Computed values

HgS₄Te₂Zn₅ in Cm, No. 8
functional: r2SCAN
remark: doubtful
hole eff. mass (directional harmonic avg.): 0.368 mₑ

cadmium scandium bismuth oxide (Cd₂ScBiO₆) in R3, No. 146
functional: MS1
hole eff. mass (directional harmonic avg.): 2.548 mₑ

HfS₅SeZr₂ in Cm, No. 8
functional: r2SCAN+D3(BJ)
hole eff. mass (directional harmonic avg.): 0.759 mₑ
highest Γ-point phonon frequency of the simulation cell: 321.0 1/cm
ΔH_mix relative to HfZr₂Se₆ (P-31m) and HfZr₂S₆ (P-31m): 1.242 meV per atom

Ca₆HfS₆Se₂ in Fm-3m, No. 225
functional: r2SCAN
hole eff. mass (directional harmonic avg.): 0.636 mₑ
highest Γ-point phonon frequency of the simulation cell: 305.0 1/cm
ΔH_mix relative to Ca₆HfS₈ (Fm-3m) and Ca₆HfSe₈ (Fm-3m): 13.10 meV per atom